DFT results

Task: estimate the HSE06 hybrid DFT result for a tungsten dopant on a hafnium site (W_Hf) in monoclinic HfO₂ (M_tot = 0 μ_B at q = +2, M_tot = 1 μ_B at q = +1) (remark: such values missed their lab check).
Answer: relaxation energy (charge +2, from the geometry of charge +1) 0.90 eV, Huang Rhys factor (charge +2, from the geometry of charge +1) 17, effective phonon energy (charge +2, along the +2/+1 configuration coordinate) 46 meV, relaxation energy (charge +1, from the geometry of charge +2) 0.94 eV, Huang Rhys factor (charge +1, from the geometry of charge +2) 18 and effective phonon energy (charge +1, along the +2/+1 configuration coordinate) 46 meV